r2SCAN shifted to the HSE06 gap gives RbNiRhS3 [P2_1/m, #11] a long-wavelength index of refraction of 2.83, a high-frequency dielectric constant ε_∞ of 8.01, an index of refraction at 589 nm of 3.74, a long-wavelength birefringence of 0.737, an optical anisotropy Δn (589 nm) of 1.736 and a photon energy hν at the 1 per micron onset of direct absorption of 2.07 eV.
DFT-r2SCAN gives LaZnGe [P-6m2, #187] a mean Bader basin volume V_Bader of La of 23.8 Å³, a mean Bader basin volume V_Bader of Zn of 19.6 Å³ and a mean Bader basin volume V_Bader of Ge of 26.2 Å³.
r2SCAN + spin-orbit coupling predicts that CaBi2HfO6 [R3, #146] has an E_g (r2SCAN+SOC) of 3.01 eV.
r2SCAN+U predicts that LaMnAl11O19 [P6_3mc, #186] has a spacing between the uppermost valence band and the next one of like spin of 0.00 eV.